DFT results

Crystal & Case & Method & Remark & Initial-state In 1s core-level binding energy shift relative to the In average in the defect-free film [eV] & Initial-state ΔBE(In 1s) vs. the same atom without the defect [eV] \\
\hline
a-In–Ga–Zn–O with cation ratio In:Ga:Zn = 5:1:3 & In atom (bonded to 5 O and 1 H; to 6 O without the defect; 2.03 Å from the defect) at an O vacancy holding one H (charge -1; as H on metal; the missing O was bonded to 4 In; nearest metals In at 1.8 Å, In at 1.9 Å, In at 2.1 Å, In at 2.8 Å and Ga at 3.7 Å) & r2SCAN & not checked against measurements; a learned potential made the glass; it may ionize in a larger cell; metals trap two of the electrons, and in HSE06 such forms are almost never as stable as charge +1; without the cell's charged background, about 0.2 eV higher per unit of positive charge; with the core hole its sign may differ & 0.04 & 0.48 \\
a-In–Ga–Zn–O with cation ratio In:Ga:Zn = 3:1:1 & In atom (bonded to 5 O; 2.68 Å from the defect) at interstitial H (charge -1; as a hydroxyl; nearest metals In at 2.4 Å, In at 2.7 Å, In at 2.7 Å, In at 3.0 Å and Ga at 3.2 Å) & r2SCAN & not checked against measurements; a learned potential made the glass; the structure isn't a minimum in HSE06; it may ionize in a larger cell; metals trap two of the electrons, and in HSE06 such forms are almost never as stable as charge +1; without the cell's charged background, about 0.2 eV higher per unit of positive charge; with the core hole its sign may differ & 0.22 & 0.23 \\
a-In–Ga–Zn–O with cation ratio In:Ga:Zn = 1:3:6 & In atom (bonded to 6 O; 3.86 Å from the defect) at an O vacancy (charge 0; the missing O was bonded to 1 Ga and 3 Zn; nearest metals Zn at 1.7 Å, Zn at 1.7 Å, Zn at 1.9 Å, Ga at 2.1 Å and Ga at 3.3 Å) & r2SCAN & not checked against measurements; a learned potential made the glass; with the core hole its sign may differ & 0.02 & 0.31 \\
non-crystalline In-Ga oxide of metal composition In:Ga = 1:1 & In atom (bonded to 5 O; 2.55 Å from the defect) at an O vacancy holding one H (charge -1; as H on metal; the missing O was bonded to 3 In and 1 Ga; nearest metals In at 1.6 Å, Ga at 1.7 Å, In at 2.4 Å, In at 2.4 Å and Ga at 3.6 Å) & r2SCAN & not checked against measurements; a learned potential made the glass; metals trap two of the electrons, and in HSE06 such forms are almost never as stable as charge +1; without the cell's charged background, about 0.2 eV higher per unit of positive charge; with the core hole its sign may differ & 0.24 & 0.18 \\